low-cristobalite SiO2(101) (single-silanol coverage: 4.9 nm⁻²), band of the bend of OH bonded to Hf and Si (one mode per cell) at the reacting site before the step O-HfCl3* + H2O2 → O-HfCl2(OOH)* + HCl (earlier: HfCl4 binds at O-H and loses Cl as HCl), supercell cross-section 1.6 nm² / HSE06-D3(BJ) (remark: not checked against measurements) / integrated IR absorption intensity per cell, polarised along the surface normal 150 km/mol